- the reaction AlH(CH3)2Cl* + NiCl* → Al(CH3)2Cl* + NiHCl* on Al-terminated Ni2Al3(10-11): RPBE//rev-vdW-DF2 (remark: no saddle was found on the path) energy of the proposed path's top above the separately adsorbed reactants 0.54 eV
- step in which adsorbed MoO$_{2}$Cl$_{2}$ and adsorbed SiI$_{3}$ react to give adsorbed MoO$_{2}$Cl and adsorbed SiClI$_{3}$ on Si-terminated Mo$_{5}$Si$_{3}$(110): rev-vdW-DF2 (remark: this method missed its lab check; close to its periodic image, so may depend on the cell's size; the barrier may be far too high, as the top wasn't joined to the reactant; no saddle, as the path falls straight to the products) energy of the proposed path's top above the separately adsorbed reactants 0.52 eV